Formula & Case & Functional & Remark & Result \\
\hline
amorphous HfO2 with 6.7 × 10¹⁴ F atoms/cm² & reaction F* + HfCl4 → Cl* + HfFCl3, supercell area of 1.19 nm² & optB88-vdW//r²SCAN+rVV10 & r2SCAN+rVV10 missed its lab check on barriers; one patch of a glass that a learned potential made; the saddle may be that of another motion; the slab has a lower form & TS energy relative to separated reactants -1.03 eV \\
TiN(100) (clean surface) & reaction Mo(CO)6 → Mo(CO)5* + CO*, supercell area 1.16 nm², p_gas = 10 Pa & transition-state theory on r²SCAN+rVV10 & this method missed its lab check on sticking probabilities; a higher saddle may lie on the way; an unconfirmed saddle; the product can fall back, so it assumes a further step that takes 1 s & log10 of the net rate per site in s⁻¹ at 150 °C, ignoring competing reactions 4.2; log10 of the net rate per site in s⁻¹ at 250 °C, ignoring competing reactions 4.2; log10 of the net rate per site in s⁻¹ at 350 °C, ignoring competing reactions 3.8; log10 of the net rate per site in s⁻¹ at 450 °C, ignoring competing reactions 1.5 \\
W (110), bare & reaction [C4H9S]* + Zr(NMe2)4 → NMe2* + [C4H9S]Zr(NMe2)3 (Zr(NMe2)4 = tetrakis(dimethylamido)zirconium) at a full inhibitor layer of butanethiol (bound by BuSH → C4H9S* + ½ H2; 6.1 per nm²), supercell area 1.48 nm², p_gas = 10 Pa & transition-state theory on rev-vdW-DF2//r²SCAN+rVV10 & not checked against measurements; an inhibitor lifts off the surface, over an unknown barrier; from a constrained structure, not a true saddle; the final products' energy is unknown; with estimated vibrations & log10 of the net rate per site in s⁻¹ at 150 °C, ignoring competing reactions -98.5; log10 of the net rate per site in s⁻¹ at 250 °C, ignoring competing reactions -81.1; log10 of the net rate per site in s⁻¹ at 350 °C, ignoring competing reactions -69.2 \\